Computed values

Compound  Space group  System  Method  Remark  Result
α-quartz SiO₂  P3₂21  substitutional As on the Si site next to substitutional Zr on the Si site  PBE0  the host may rearrange around As_Si–Zr_Si(-1)  (+/−) thermodynamic transition level above the valence band edge 4.41 eV
Mg₂HgSe₃  Cc  substitutional Tm on the Hg site  HSE  4f levels left out  (+/0) thermodynamic transition level above the valence band edge 2.17 eV; (+/0) thermodynamic transition level below the conduction band edge 0.03 eV